First-principles data

a-Al2O3 slab with 7.2 surface OH per nm², reaction O-H* + SiMe2(C2H4CF3)(NMe2) → O-SiMe2(C2H4CF3)* + HNMe2 (SiMe2(C2H4CF3)(NMe2) = (dimethylamino)dimethyl(3,3,3-trifluoropropyl)silane), simulation cell cross-section 1.11 nm² by r2SCAN+rVV10 (remark: not checked against measurements; one patch of a glass that a learned potential made; the slab has a lower form) => reaction energy (from the separated reactants to the separated products) -1.28 eV
H elimination from cyclo[CH2CH2CH2CH2CH2CH2CHCH]* to give cyclo[CH2CH2CH2CHCH2CH2CHCH]* + H* on the Si-terminated (011) face of PtSi (b < a < c) by r2SCAN+rVV10//rev-vdW-DF2 (remark: not checked against measurements) => reaction energy (each species adsorbed separately) -0.40 eV
dissociation of adsorbed Al(C2H5)2Cl into adsorbed Al(C2H5)2 and Cl on the Al/Ir-terminated IrAl(110) surface by optB88-vdW//rev-vdW-DF2 (remark: this method puts whole depositions too far uphill) => reaction energy (each species adsorbed separately) 0.29 eV
amorphous MoO3 with 4.1 OH/nm² (model of the native oxide on Mo), reaction [C2H5O]* + Hf(NMe2)4 → NMe2* + [C2H5O]Hf(NMe2)3 (Hf(NMe2)4 = tetrakis(dimethylamido)hafnium) at a full inhibitor layer of ethanol (bound by EtOH + OH* → C2H5O* + H2O; 3.4 per nm²), less one molecule per cell,, simulation cell cross-section 1.46 nm² by optB88-vdW//r2SCAN+rVV10 (remark: not checked against measurements; one patch of a glass that a learned potential made) => reaction energy (from the separated reactants to the adsorbed products) -2.18 eV, reaction energy (from the separated reactants to the separated products) -0.78 eV
fragmentation of adsorbed CH3NCH into CH3N and CH adspecies on Si-terminated NbSi2(10-12) by r2SCAN+rVV10//rev-vdW-DF2 (remark: not checked against measurements) => reaction energy (each species adsorbed separately) -1.20 eV
the reaction Rh(acac)2* → Rh(acac)* + acac* on Rh(211), acac: acetylacetonate by optB88-vdW//rev-vdW-DF2 (remark: this method puts whole depositions too far uphill) => reaction energy (each species adsorbed separately) -0.39 eV
dimer-reconstructed Si(100)-(2×1) surface with each dimer atom capped by one F, etch step F(g) → F (on its neighbour Si), with the surface's Si-Si parted (the first reaction of F• near the Ge-Si back bond of (*Si)2GeF2; once the site has reacted with 1 F2; Ge in place of the reacting Si atom), 1.18 nm^2 surface supercell by HSE06-D3(BJ)//r2SCAN+rVV10 (remark: not checked against measurements) => reaction energy (from the separated reactants to the product) -2.95 eV
NH2/NH-terminated amorphous Si3N4 (4.3 NH2/nm², 4.3 NH/nm²), reaction N-H* + Ru(tmm)(CO)3 → N-Ru(CO)3(tmm·H)* (Ru(tmm)(CO)3 = tricarbonyl(trimethylenemethane)ruthenium) at a full inhibitor layer of benzotriazole (bound by benzotriazole + NH2* → C6H4N3* + NH3; 3.4 per nm²), less one molecule per cell,, simulation cell cross-section 1.16 nm² by optB88-vdW//r2SCAN+rVV10 (remark: not checked against measurements; its edge-sharing tetrahedra may be unusually reactive; one patch of a glass that a learned potential made; the slab has a lower form) => reaction energy (from the separated reactants to the adsorbed products) 0.21 eV
elementary step Al(N(CH3)2)(CH3)* → N(CH3)2* + Al(CH3)* on Al3Ta(110) with Al termination by r2SCAN+rVV10//rev-vdW-DF2 (remark: this method puts whole depositions too far uphill) => reaction energy (each species adsorbed separately) 0.61 eV
the reaction N2* → 2 N* on W(110) by RPBE//rev-vdW-DF2 (remark: not checked against measurements) => reaction energy (each species adsorbed separately) -2.15 eV
the reaction cyclo[CCCH2CH2CCHCH2CH]* + O* → cyclo[CCCH2CH2CCCH2CH]* + OH* on Ru(0001) by rev-vdW-DF2 (remark: not checked against measurements) => reaction energy (each species adsorbed separately) 0.35 eV
Al(CH3)F(a) → Al(CH3)(a) + F(a) on the Al-terminated (110) face of Al3Ti by r2SCAN+rVV10//rev-vdW-DF2 (remark: this method puts whole depositions too far uphill) => reaction energy (each species adsorbed separately) 0.47 eV
clean (111) surface of copper, reaction Ru(EtCp)2 → Ru(EtCp)* + EtCp* (Ru(EtCp)2 = bis(ethylcyclopentadienyl)ruthenium), simulation cell cross-section 0.88 nm² by r2SCAN+rVV10 (remark: not checked against measurements) => reaction energy (from the separated reactants to the adsorbed products) -0.80 eV
fragmentation of surface-bound Mo(HCl)(NH)Cl2 into surface-bound Mo(NH)Cl2 and HCl on the (001) face of beta-Mo2N terminated by molybdenum and nitrogen by rev-vdW-DF2 (remark: this method puts whole depositions too far uphill) => reaction energy (each species adsorbed separately) -0.10 eV
RuI3* dissociation to RuI2* + I* over the Ru/Si-terminated CsCl-type RuSi(110) slab by rev-vdW-DF2 (remark: this method puts whole depositions too far uphill) => reaction energy (each species adsorbed separately) 0.01 eV
the reaction CCHC(C)O* → CCC(C)O* + H* on Mo(110) by RPBE//rev-vdW-DF2 (remark: not checked against measurements) => reaction energy (each species adsorbed separately) 0.26 eV
Re(0001) with a terrace Cl coverage of 1.0 nm⁻², etch step *ReCl2 + *Cl → ReCl3(g) (the Re is an adatom, and takes Cl from the terrace), 1.05 nm^2 surface supercell by rev-vdW-DF2//r2SCAN+rVV10 (remark: not checked against measurements; the open-shell product is less sure) => reaction energy (to the separated products) 6.44 eV, desorption energy of the gaseous product 5.42 eV
the reaction Ti(N(CH3)2)(NH3)(Cp)* → Ti(N(CH3)2)(NH2)(Cp)* + H* on N/Ti-terminated TiN(100) by r2SCAN+rVV10//rev-vdW-DF2 (remark: this method puts whole depositions too far uphill) => reaction energy (each species adsorbed separately) -0.90 eV
amorphous SiO2 with 4.1 OH per nm², reaction O-H* + Ru(C6H6)(chd) → O-Ru(C6H6)(chd·H)* (Ru(C6H6)(chd) = (benzene)(1,3-cyclohexadiene)ruthenium) at a full inhibitor layer of (dimethylamino)trimethylsilane (bound by SiMe3(NMe2) + H* → SiC3H9* + C2H7N; 2.8 per nm²), less one molecule per cell,, 1.45 nm² cell by HSE06-D3(BJ)//r2SCAN+rVV10 (remark: not checked against measurements; one patch of a glass that a learned potential made; the slab has a lower form) => reaction energy (from the separated reactants to the adsorbed products) 0.10 eV
Si0.5Ge0.5(100)-(2×1), with one F on each dimer atom, etch step (*Si)2(*SiF)GeF + H(g) → (*Si)2GeHF + *SiF• (H• breaking the Ge-Si dimer bond, from the Ge side), initial Ge site coordination: 1 F at 1.74 Å + 3 Si at 2.40/2.41/2.46 Å, A_cell = 1.22 nm² by HSE06-D3(BJ)//r2SCAN+rVV10 with a ωB97M-V cluster correction (remark: not checked against measurements; one random arrangement of the alloy) => reaction energy (from the separated reactants to the product) -1.35 eV
the reaction SiCl3I* → SiCl2I* + Cl* on Si-terminated HfSi(210) (axes b < c < a) by r2SCAN+rVV10//rev-vdW-DF2 (remark: not checked against measurements; an adsorbate has partly split) => reaction energy (each species adsorbed separately) -1.07 eV
breakdown of CH3C(O)2CHC(CH3)O already adsorbed on cobalt (0001) into CH3C(CH)O* and CH3C(O)O* by optB88-vdW//rev-vdW-DF2 (remark: not checked against measurements) => reaction energy (each species adsorbed separately) -0.68 eV
dissociation of adsorbed CH3CH(CH3)NCHCHN into adsorbed CH3CH(CH3)NCHCH and N on the Ni/Si-terminated NiSi(111) surface by optB88-vdW//rev-vdW-DF2 (remark: not checked against measurements) => reaction energy (each species adsorbed separately) -0.69 eV
elementary step PH* → H* + P* on the Si-terminated (011) facet of IrSi (indexed in the cell with b < a < c) by r2SCAN+rVV10//rev-vdW-DF2 (remark: not checked against measurements) => reaction energy (each species adsorbed separately) -0.15 eV
dissociation of adsorbed AlClI3 into adsorbed AlI3 and Cl on the Al/Co-terminated CoAl(110) surface by optB88-vdW//rev-vdW-DF2 (remark: this method puts whole depositions too far uphill; an adsorbate has partly split) => reaction energy (each species adsorbed separately) -0.90 eV
fragmentation of adsorbed SiF2N(CH3)2 into N(CH3)2 and SiF2 adspecies on Si-terminated NiSi2(111) by RPBE//rev-vdW-DF2 (remark: not checked against measurements) => reaction energy (each species adsorbed separately) 0.12 eV
COOH(a) → CO2(a) + H(a) on the Si-terminated (110) face of Mo5Si3 by rev-vdW-DF2 (remark: not checked against measurements) => reaction energy (each species adsorbed separately) -0.31 eV
the reaction CH2OH* → CHOH* + H* on Si-terminated MnP-type RhSi(011) (axes b < a < c) by RPBE//rev-vdW-DF2 (remark: not checked against measurements) => reaction energy (each species adsorbed separately) 0.53 eV
reaction Ti(N(CH3)2)3(Cp)* + H* → Ti(N(CH3)2)3* + CpH* on Al-terminated γ-TiAl(110) by r2SCAN+rVV10//rev-vdW-DF2 (remark: this method puts whole depositions too far uphill; the slab's lower magnetic state isn't used) => reaction energy (each species adsorbed separately) -0.37 eV
otherwise H-covered Si(001)-2×1, with one Sn atom just under the site, reaction Cl* + H* → HCl(g) (recombinative desorption) at the two atoms of one dimer (Si-Cl and Si-H), 2.36 nm² cell by rev-vdW-DF2//r2SCAN+rVV10 (remark: not checked against measurements) => reaction energy (to the separated products) 2.71 eV
NH2/H-terminated AlN(10-10) (one NH2 per surface Al, one H per surface N), reaction N-AlMe2* + N → N-AlMe(CH2)* + NH (hydrogen abstraction by a radical; following N-H* + AlMe3 → N-AlMe2* + CH4; the grafted Al is bonded to one N and one NH2 of the surface), slab area 0.93 nm² per cell by RPBE//r2SCAN+rVV10 (remark: not checked against measurements) => reaction energy (from the separated reactants to the separated products) 0.47 eV, reaction energy (from the separated reactants to the adsorbed products, before desorption) 0.52 eV, desorption energy of the gaseous product -0.05 eV
the reaction ZnCl2* → ZnCl* + Cl* on Ni(111) by RPBE//rev-vdW-DF2 (remark: this method puts whole depositions too far uphill) => reaction energy (each species adsorbed separately) -0.67 eV